We ran harmonic transition-state theory on r2SCAN+rVV10//rev-vdW-DF2 on the reaction Ru(C2H5)Cp(CO)2* → RuCp(CO)2* + C2H5* on Ru(0001) precovered with 7.5 H per nm² (1.59 nm² cell) (remark: the same calculation in rev-vdW-DF2 missed its lab check on clean surfaces' barriers; may be too fast, as any rise to the separated fragments isn't counted) and found that its log10(k<sub>f</sub>/s⁻¹) at 200 °C is 7.7, its log10(k<sub>f</sub>/s⁻¹) at 300 °C is 8.6, its log10(k<sub>f</sub>/s⁻¹) at 400 °C is 9.3 and its log₁₀ of the reaction probability per gas-surface collision at 300 °C, without blocking by the layer is 0.0.